Calculated properties

Ag₇Ga₃ [C2/m, #12] | DFT-r2SCAN | mean atoms-in-molecules (AIM) basin volume for Ag 17.5 Å3 | mean atoms-in-molecules (AIM) basin volume for Ga 15.6 Å3